Computed values

According to G0W0@ωB97X-D3(BJ)//ωB97X-D3(BJ), gaseous SiF3(OAc) (name: (acetato)trifluorosilane) has a negative of the energy of occupied level 7 relative to vacuum, counted from the highest, degenerate levels grouped of 16.4 eV, a negative of the energy of occupied level 8 relative to vacuum, counted from the highest, degenerate levels grouped of 17.1 eV, a negative of the energy of occupied level 9 relative to vacuum, counted from the highest, degenerate levels grouped of 17.1 eV, a negative of the energy of occupied level 10 relative to vacuum, counted from the highest, degenerate levels grouped of 17.3 eV, a negative of the energy of occupied level 11 relative to vacuum, counted from the highest, degenerate levels grouped of 17.5 eV and a negative of the energy of occupied level 12 relative to vacuum, counted from the highest, degenerate levels grouped of 17.8 eV.

At the G0W0@ωB97X-D3(BJ)//ωB97X-D3(BJ) level, gaseous GeOCl (name: chlorooxogermanium) (remark: not checked against measurements) shows a negative of the energy of occupied level 7 relative to vacuum, counted from the highest, degenerate levels grouped of 13.2 eV, a negative of the energy of occupied level 8 relative to vacuum, counted from the highest, degenerate levels grouped of 14.2 eV, a negative of the energy of occupied level 9 relative to vacuum, counted from the highest, degenerate levels grouped of 16.6 eV, a negative of the energy of occupied level 10 relative to vacuum, counted from the highest, degenerate levels grouped of 17.3 eV, a negative of the energy of occupied level 11 relative to vacuum, counted from the highest, degenerate levels grouped of 25.7 eV and a negative of the energy of occupied level 12 relative to vacuum, counted from the highest, degenerate levels grouped of 28.2 eV.

At the G0W0@ωB97X-D3(BJ)//ωB97X-D3(BJ) level, gaseous TaCl2(OEt) (name: dichloro(ethoxo)tantalum) (remark: not checked against measurements; spin-contaminated) shows a negative of the energy of occupied level 7 relative to vacuum, counted from the highest, degenerate levels grouped of 13.9 eV, a negative of the energy of occupied level 8 relative to vacuum, counted from the highest, degenerate levels grouped of 14.2 eV, a negative of the energy of occupied level 9 relative to vacuum, counted from the highest, degenerate levels grouped of 14.4 eV, a negative of the energy of occupied level 10 relative to vacuum, counted from the highest, degenerate levels grouped of 15.5 eV, a negative of the energy of occupied level 11 relative to vacuum, counted from the highest, degenerate levels grouped of 17.1 eV and a negative of the energy of occupied level 12 relative to vacuum, counted from the highest, degenerate levels grouped of 17.1 eV.

According to G0W0@ωB97X-D3(BJ)//ωB97X-D3(BJ), gaseous Re(OH)3 (name: trihydroxorhenium) (remark: not checked against measurements) has a negative of the energy of occupied level 7 relative to vacuum, counted from the highest, degenerate levels grouped of 13.9 eV, a negative of the energy of occupied level 8 relative to vacuum, counted from the highest, degenerate levels grouped of 14.3 eV, a negative of the energy of occupied level 9 relative to vacuum, counted from the highest, degenerate levels grouped of 17.2 eV, a negative of the energy of occupied level 10 relative to vacuum, counted from the highest, degenerate levels grouped of 17.7 eV and a negative of the energy of occupied level 11 relative to vacuum, counted from the highest, degenerate levels grouped of 31.0 eV.

At the G0W0@ωB97X-D3(BJ)//ωB97X-D3(BJ) level, gaseous SiHCl2 (name: dichlorosilyl radical) (remark: not checked against measurements) shows a negative of the energy of occupied level 7 relative to vacuum, counted from the highest, degenerate levels grouped of 14.5 eV, a negative of the energy of occupied level 8 relative to vacuum, counted from the highest, degenerate levels grouped of 14.6 eV, a negative of the energy of occupied level 9 relative to vacuum, counted from the highest, degenerate levels grouped of 17.6 eV, a negative of the energy of occupied level 10 relative to vacuum, counted from the highest, degenerate levels grouped of 18.1 eV, a negative of the energy of occupied level 11 relative to vacuum, counted from the highest, degenerate levels grouped of 25.5 eV and a negative of the energy of occupied level 12 relative to vacuum, counted from the highest, degenerate levels grouped of 26.2 eV.

At the G0W0@ωB97X-D3(BJ)//ωB97X-D3(BJ) level, gaseous TiCpH (name: (cyclopentadienyl)hydridotitanium) (remark: not checked against measurements) shows a negative of the energy of occupied level 7 relative to vacuum, counted from the highest, degenerate levels grouped of 13.7 eV, a negative of the energy of occupied level 8 relative to vacuum, counted from the highest, degenerate levels grouped of 14.2 eV, a negative of the energy of occupied level 9 relative to vacuum, counted from the highest, degenerate levels grouped of 18.0 eV, a negative of the energy of occupied level 10 relative to vacuum, counted from the highest, degenerate levels grouped of 18.4 eV, a negative of the energy of occupied level 11 relative to vacuum, counted from the highest, degenerate levels grouped of 22.9 eV and a negative of the energy of occupied level 12 relative to vacuum, counted from the highest, degenerate levels grouped of 27.3 eV.

At the G0W0@ωB97X-D3(BJ)//ωB97X-D3(BJ) level, gaseous Cu(nacnac)(OH2) (name: aqua(N,N'-dimethyl-2,4-pentanediiminato)copper) (remark: not checked against measurements) shows a negative of the energy of occupied level 7 relative to vacuum, counted from the highest, degenerate levels grouped of 9.8 eV, a negative of the energy of occupied level 8 relative to vacuum, counted from the highest, degenerate levels grouped of 10.0 eV, a negative of the energy of occupied level 9 relative to vacuum, counted from the highest, degenerate levels grouped of 10.7 eV, a negative of the energy of occupied level 10 relative to vacuum, counted from the highest, degenerate levels grouped of 10.9 eV, a negative of the energy of occupied level 11 relative to vacuum, counted from the highest, degenerate levels grouped of 12.1 eV and a negative of the energy of occupied level 12 relative to vacuum, counted from the highest, degenerate levels grouped of 12.3 eV.

According to G0W0@ωB97X-D3(BJ)//ωB97X-D3(BJ), gaseous OsO2F (name: fluorodioxoosmium) (remark: not checked against measurements) has a negative of the energy of occupied level 7 relative to vacuum, counted from the highest, degenerate levels grouped of 14.5 eV, a negative of the energy of occupied level 8 relative to vacuum, counted from the highest, degenerate levels grouped of 15.2 eV, a negative of the energy of occupied level 9 relative to vacuum, counted from the highest, degenerate levels grouped of 15.5 eV, a negative of the energy of occupied level 10 relative to vacuum, counted from the highest, degenerate levels grouped of 15.9 eV, a negative of the energy of occupied level 11 relative to vacuum, counted from the highest, degenerate levels grouped of 15.9 eV and a negative of the energy of occupied level 12 relative to vacuum, counted from the highest, degenerate levels grouped of 16.5 eV.

At the G0W0@ωB97X-D3(BJ)//ωB97X-D3(BJ) level, gaseous WHF2 (name: difluorohydridotungsten) (remark: not checked against measurements; a ground state's spin is unsure) shows a negative of the energy of occupied level 7 relative to vacuum, counted from the highest, degenerate levels grouped of 15.6 eV, a negative of the energy of occupied level 8 relative to vacuum, counted from the highest, degenerate levels grouped of 16.1 eV, a negative of the energy of occupied level 9 relative to vacuum, counted from the highest, degenerate levels grouped of 16.7 eV and a negative of the energy of occupied level 10 relative to vacuum, counted from the highest, degenerate levels grouped of 36.2 eV.

According to G0W0@ωB97X-D3(BJ)//ωB97X-D3(BJ), gaseous AlH(OSiMe3) (name: hydrido(trimethylsiloxo)aluminium) (remark: not checked against measurements) has a negative of the energy of occupied level 7 relative to vacuum, counted from the highest, degenerate levels grouped of 13.6 eV, a negative of the energy of occupied level 8 relative to vacuum, counted from the highest, degenerate levels grouped of 14.0 eV, a negative of the energy of occupied level 9 relative to vacuum, counted from the highest, degenerate levels grouped of 14.4 eV, a negative of the energy of occupied level 10 relative to vacuum, counted from the highest, degenerate levels grouped of 14.7 eV, a negative of the energy of occupied level 11 relative to vacuum, counted from the highest, degenerate levels grouped of 17.1 eV and a negative of the energy of occupied level 12 relative to vacuum, counted from the highest, degenerate levels grouped of 22.1 eV.

At the G0W0@ωB97X-D3(BJ)//ωB97X-D3(BJ) level, gaseous RuH(PF3)3 (name: hydridotris(trifluorophosphine)ruthenium) (remark: not checked against measurements) shows a negative of the energy of occupied level 7 relative to vacuum, counted from the highest, degenerate levels grouped of 11.1 eV, a negative of the energy of occupied level 8 relative to vacuum, counted from the highest, degenerate levels grouped of 13.5 eV, a negative of the energy of occupied level 9 relative to vacuum, counted from the highest, degenerate levels grouped of 13.8 eV, a negative of the energy of occupied level 10 relative to vacuum, counted from the highest, degenerate levels grouped of 13.9 eV, a negative of the energy of occupied level 11 relative to vacuum, counted from the highest, degenerate levels grouped of 14.2 eV and a negative of the energy of occupied level 12 relative to vacuum, counted from the highest, degenerate levels grouped of 16.0 eV.

According to G0W0@ωB97X-D3(BJ)//ωB97X-D3(BJ), gaseous SbO(OH)2 (name: dihydroxooxoantimony) (remark: not checked against measurements) has a negative of the energy of occupied level 7 relative to vacuum, counted from the highest, degenerate levels grouped of 14.7 eV, a negative of the energy of occupied level 8 relative to vacuum, counted from the highest, degenerate levels grouped of 15.6 eV, a negative of the energy of occupied level 9 relative to vacuum, counted from the highest, degenerate levels grouped of 17.2 eV, a negative of the energy of occupied level 10 relative to vacuum, counted from the highest, degenerate levels grouped of 19.2 eV, a negative of the energy of occupied level 11 relative to vacuum, counted from the highest, degenerate levels grouped of 28.2 eV and a negative of the energy of occupied level 12 relative to vacuum, counted from the highest, degenerate levels grouped of 30.5 eV.

At the G0W0@ωB97X-D3(BJ)//ωB97X-D3(BJ) level, gaseous BCl2Br (name: bromodichloroborane) shows a negative of the energy of occupied level 7 relative to vacuum, counted from the highest, degenerate levels grouped of 17.6 eV.

According to G0W0@ωB97X-D3(BJ)//ωB97X-D3(BJ), gaseous IrCl3(NH2) (name: amidotrichloroiridium) (remark: not checked against measurements) has a negative of the energy of occupied level 7 relative to vacuum, counted from the highest, degenerate levels grouped of 12.2 eV, a negative of the energy of occupied level 8 relative to vacuum, counted from the highest, degenerate levels grouped of 12.2 eV, a negative of the energy of occupied level 9 relative to vacuum, counted from the highest, degenerate levels grouped of 12.6 eV, a negative of the energy of occupied level 10 relative to vacuum, counted from the highest, degenerate levels grouped of 12.6 eV, a negative of the energy of occupied level 11 relative to vacuum, counted from the highest, degenerate levels grouped of 12.9 eV and a negative of the energy of occupied level 12 relative to vacuum, counted from the highest, degenerate levels grouped of 12.9 eV.

At the G0W0@ωB97X-D3(BJ)//ωB97X-D3(BJ) level, gaseous SnCl2(OiPr) (name: dichloro(isopropoxo)tin) (remark: not checked against measurements) shows a negative of the energy of occupied level 7 relative to vacuum, counted from the highest, degenerate levels grouped of 12.2 eV, a negative of the energy of occupied level 8 relative to vacuum, counted from the highest, degenerate levels grouped of 12.5 eV, a negative of the energy of occupied level 9 relative to vacuum, counted from the highest, degenerate levels grouped of 12.9 eV, a negative of the energy of occupied level 10 relative to vacuum, counted from the highest, degenerate levels grouped of 13.1 eV, a negative of the energy of occupied level 11 relative to vacuum, counted from the highest, degenerate levels grouped of 13.3 eV and a negative of the energy of occupied level 12 relative to vacuum, counted from the highest, degenerate levels grouped of 13.4 eV.

According to G0W0@ωB97X-D3(BJ)//ωB97X-D3(BJ), gaseous VEt3(OH) (name: triethyl(hydroxo)vanadium) (remark: not checked against measurements) has a negative of the energy of occupied level 7 relative to vacuum, counted from the highest, degenerate levels grouped of 12.3 eV, a negative of the energy of occupied level 8 relative to vacuum, counted from the highest, degenerate levels grouped of 12.4 eV, a negative of the energy of occupied level 9 relative to vacuum, counted from the highest, degenerate levels grouped of 12.5 eV, a negative of the energy of occupied level 10 relative to vacuum, counted from the highest, degenerate levels grouped of 12.8 eV, a negative of the energy of occupied level 11 relative to vacuum, counted from the highest, degenerate levels grouped of 13.0 eV and a negative of the energy of occupied level 12 relative to vacuum, counted from the highest, degenerate levels grouped of 13.1 eV.

At the G0W0@ωB97X-D3(BJ)//ωB97X-D3(BJ) level, gaseous AlPhCl (name: chloro(phenyl)aluminium) (remark: not checked against measurements) shows a negative of the energy of occupied level 7 relative to vacuum, counted from the highest, degenerate levels grouped of 12.7 eV, a negative of the energy of occupied level 8 relative to vacuum, counted from the highest, degenerate levels grouped of 13.5 eV, a negative of the energy of occupied level 9 relative to vacuum, counted from the highest, degenerate levels grouped of 14.2 eV, a negative of the energy of occupied level 10 relative to vacuum, counted from the highest, degenerate levels grouped of 14.5 eV, a negative of the energy of occupied level 11 relative to vacuum, counted from the highest, degenerate levels grouped of 14.6 eV and a negative of the energy of occupied level 12 relative to vacuum, counted from the highest, degenerate levels grouped of 15.1 eV.

At the G0W0@ωB97X-D3(BJ)//ωB97X-D3(BJ) level, gaseous CHCl=CHCl (name: (Z)-1,2-dichloroethylene) shows a negative of the energy of occupied level 7 relative to vacuum, counted from the highest, degenerate levels grouped of 15.9 eV, a negative of the energy of occupied level 8 relative to vacuum, counted from the highest, degenerate levels grouped of 17.5 eV and a negative of the energy of occupied level 9 relative to vacuum, counted from the highest, degenerate levels grouped of 19.3 eV.

According to G0W0@ωB97X-D3(BJ)//ωB97X-D3(BJ), gaseous GeH2(py) (name: dihydrido(pyridine)germanium) has a negative of the energy of occupied level 7 relative to vacuum, counted from the highest, degenerate levels grouped of 14.6 eV, a negative of the energy of occupied level 8 relative to vacuum, counted from the highest, degenerate levels grouped of 15.8 eV, a negative of the energy of occupied level 9 relative to vacuum, counted from the highest, degenerate levels grouped of 16.7 eV, a negative of the energy of occupied level 10 relative to vacuum, counted from the highest, degenerate levels grouped of 16.8 eV, a negative of the energy of occupied level 11 relative to vacuum, counted from the highest, degenerate levels grouped of 17.1 eV and a negative of the energy of occupied level 12 relative to vacuum, counted from the highest, degenerate levels grouped of 18.8 eV.

At the G0W0@ωB97X-D3(BJ)//ωB97X-D3(BJ) level, gaseous GeMe2(tBu) (name: (tert-butyl)dimethylgermanium) (remark: not checked against measurements) shows a negative of the energy of occupied level 7 relative to vacuum, counted from the highest, degenerate levels grouped of 13.1 eV, a negative of the energy of occupied level 8 relative to vacuum, counted from the highest, degenerate levels grouped of 13.6 eV, a negative of the energy of occupied level 9 relative to vacuum, counted from the highest, degenerate levels grouped of 13.9 eV, a negative of the energy of occupied level 10 relative to vacuum, counted from the highest, degenerate levels grouped of 14.4 eV, a negative of the energy of occupied level 11 relative to vacuum, counted from the highest, degenerate levels grouped of 14.9 eV and a negative of the energy of occupied level 12 relative to vacuum, counted from the highest, degenerate levels grouped of 15.0 eV.

At the G0W0@ωB97X-D3(BJ)//ωB97X-D3(BJ) level, gaseous Si(allyl)Me3 (name: (allyl)trimethylsilane) shows a negative of the energy of occupied level 7 relative to vacuum, counted from the highest, degenerate levels grouped of 13.9 eV, a negative of the energy of occupied level 8 relative to vacuum, counted from the highest, degenerate levels grouped of 14.3 eV, a negative of the energy of occupied level 9 relative to vacuum, counted from the highest, degenerate levels grouped of 14.6 eV, a negative of the energy of occupied level 10 relative to vacuum, counted from the highest, degenerate levels grouped of 14.7 eV, a negative of the energy of occupied level 11 relative to vacuum, counted from the highest, degenerate levels grouped of 15.6 eV and a negative of the energy of occupied level 12 relative to vacuum, counted from the highest, degenerate levels grouped of 15.9 eV.

At the G0W0@ωB97X-D3(BJ)//ωB97X-D3(BJ) level, gaseous Si(iBu)Cl3 (name: trichloro(isobutyl)silane) shows a negative of the energy of occupied level 7 relative to vacuum, counted from the highest, degenerate levels grouped of 13.1 eV, a negative of the energy of occupied level 8 relative to vacuum, counted from the highest, degenerate levels grouped of 13.5 eV, a negative of the energy of occupied level 9 relative to vacuum, counted from the highest, degenerate levels grouped of 14.0 eV, a negative of the energy of occupied level 10 relative to vacuum, counted from the highest, degenerate levels grouped of 14.4 eV, a negative of the energy of occupied level 11 relative to vacuum, counted from the highest, degenerate levels grouped of 14.7 eV and a negative of the energy of occupied level 12 relative to vacuum, counted from the highest, degenerate levels grouped of 15.2 eV.

According to G0W0@ωB97X-D3(BJ)//ωB97X-D3(BJ), gaseous TaCl4(OtBu) (name: (tert-butoxo)tetrachlorotantalum) (remark: not checked against measurements) has a negative of the energy of occupied level 7 relative to vacuum, counted from the highest, degenerate levels grouped of 12.5 eV, a negative of the energy of occupied level 8 relative to vacuum, counted from the highest, degenerate levels grouped of 13.1 eV, a negative of the energy of occupied level 9 relative to vacuum, counted from the highest, degenerate levels grouped of 13.2 eV, a negative of the energy of occupied level 10 relative to vacuum, counted from the highest, degenerate levels grouped of 13.5 eV, a negative of the energy of occupied level 11 relative to vacuum, counted from the highest, degenerate levels grouped of 13.7 eV and a negative of the energy of occupied level 12 relative to vacuum, counted from the highest, degenerate levels grouped of 13.9 eV.

At the G0W0@ωB97X-D3(BJ)//ωB97X-D3(BJ) level, gaseous AlMe(NHtBu) (name: (tert-butylamido)(methyl)aluminium) (remark: not checked against measurements) shows a negative of the energy of occupied level 7 relative to vacuum, counted from the highest, degenerate levels grouped of 12.9 eV, a negative of the energy of occupied level 8 relative to vacuum, counted from the highest, degenerate levels grouped of 13.2 eV, a negative of the energy of occupied level 9 relative to vacuum, counted from the highest, degenerate levels grouped of 13.8 eV, a negative of the energy of occupied level 10 relative to vacuum, counted from the highest, degenerate levels grouped of 14.4 eV, a negative of the energy of occupied level 11 relative to vacuum, counted from the highest, degenerate levels grouped of 15.3 eV and a negative of the energy of occupied level 12 relative to vacuum, counted from the highest, degenerate levels grouped of 15.5 eV.